| Formula | Symmetry | Functional | Formation energy per atom [eV/atom] |
|---|---|---|---|
| Lu7Pd2Te2 | Imm2 | r2SCAN | -0.88 |
| BaFeNiAs2 | I-4m2 | PBE | -0.64 |
| MnGeTe2 | P4/nmm | r²SCAN+rVV10 | -0.28 |
| RbSrOsO4 | P4/nmm | r2SCAN | -1.93 |